Calculated properties

r2SCAN predicts that Cs2Ru(NO)Cl5·2H2O (space group P21/c) has an O–H nearest-neighbor distance of 0.97 Å, an O–N nearest-neighbor distance of 1.14 Å, a Ru–N nearest-neighbor distance of 1.71 Å, a H–Cl nearest-neighbor distance of 2.07 Å, a Ru–Cl nearest-neighbor distance of 2.38 Å and a Cs–O nearest-neighbor distance of 3.05 Å.